Simulation summary

At the r²SCAN level, Na on the Ga site in beta-Ga2O3 (lowest formation energy configuration for each q) (remark: not checked against measurements) shows a min eig(Pij), elastic dipole tensor, q = -2, EF − E_VBM = 0 (positive for expansion) of 9.8 eV, a P2 (principal elastic dipole components ordered P1 ≤ P2 ≤ P3, positive = expansive), q = -2, EF = E_VBM of 10.3 eV and a highest principal component of the elastic dipole tensor, P_max (charge state -2, Fermi level at the valence band maximum, positive for expansion of the host) of 12.0 eV.
According to harmonic transition-state theory on RPBE//rev-vdW-DF2, CHCHCH* → CHCCH* + H* on the Si-terminated (10-11) surface of hexagonal MoSi2 has a log10 of the rate constant of the forward reaction in s⁻¹ at 200 °C of 2.8, a log10 of the rate constant of the forward reaction in s⁻¹ at 300 °C of 4.7, a log10 of the rate constant of the forward reaction in s⁻¹ at 400 °C of 6.0 and a log10 of the reverse rate constant in s⁻¹ at 300 °C, per site at unit coverages of 4.7.
According to scalar-relativistic r2SCAN, an isolated pair of neutral Mg and Os atoms (lowest electronic state found, the interaction energy over the bare nuclei's repulsion) (remark: not checked against measurements; lacks spin-orbit coupling, which matters here) has a screening function χ at an internuclear separation of 0.9 Å of 0.0115, a screening function χ at an internuclear separation of 1 Å of 0.00812, a screening function χ at an internuclear separation of 1.1 Å of 0.00569, a screening function χ at an internuclear separation of 1.2 Å of 0.00399, a screening function χ at an internuclear separation of 1.3 Å of 0.00284 and a screening function χ at an internuclear separation of 1.4 Å of 0.00203.
According to CCSD(T)//ωB97X-D3(BJ), gaseous Zr(SH)3 (name: tris(sulfanyl)zirconium) (remark: not checked against measurements) has an IE_v of 7.35 eV, an adiabatic ionisation potential (AIP) of 7.02 eV, an EA (vertical) of 1.31 eV, an adiabatic EA (anion rearranges during geometry optimization) of 3.46 eV and an anion vertical detachment energy (after anion rearrangement) of 4.77 eV.
At the r2SCAN+rVV10 level, polar orthorhombic (Pca21) HfO2 with In on 3.12% of the cation sites and Ta on 3.12% of the cation sites (stress-free, one quasi-random Hf30InTaO64 cell) shows an average effective coordination number of O of 3.4 and an average length of bonds to O of 2.128 Å.
According to RPBE on rescaled rev-vdW-DF2 geometries, substitutional Sb on one Si site 1.5 Å below the Si-terminated IrSi(011) surface (lattice constants ordered b < a < c) (remark: the same calculation in rev-vdW-DF2 missed its lab check on pure metals; metastable, as the impurity lies lower away from the site; reference state: a whole plane shifted sideways, so it may depend on the slab's size) has a segregation energy E_seg with respect to the same type of site at a depth of 4.5 Å (negative if this site is favoured) of 0.17 eV.
According to LDA, the polar Pca2₁ phase of ZrO2 with 3.12 cat.% Ge (0 GPa, Zr31GeO64 quasirandom supercell, single configuration) (remark: not checked against measurements) has a cell length a of 5.219 Å, a cell parameter b of 5.007 Å and a c-axis lattice constant of 5.026 Å.
At the r²SCAN level, Y-doped polar orthorhombic HfO2 (Pca2₁) with Y on 6.25% of cation sites and charge-compensating vacancies on 1.56% of O sites (single-domain (001) epitaxial film at +2% in-plane biaxial strain, single Hf30Y2O63 SQS, 1 ∥ long axis, 3 ∥ polarization defined relative to the fluorite phase) (remark: not checked against measurements) shows an elastic stiffness coefficient c44 (Voigt notation) of 83 GPa, an elastic stiffness coefficient c55 (Voigt notation) of 54 GPa and an elastic stiffness coefficient c66 (Voigt notation) of 96 GPa.